Formula, Space group, Functional, Volume [Å^3/atom]
tetragonal Y5CuTe4 (yttrium copper telluride), I4/m, r2SCAN+rVV10, 28.0